Computed values

Within r2SCAN+rVV10, N2H4 on hydroxylated bixbyite In2O3(111) with 3.4 bridging OH per nm² (coverage 0.56 × 10¹⁴ cm⁻², molecular state) is found to have a net Bader charge on the adsorbate of 0.12 e and a vacuum level shift on adsorption of -0.45 eV.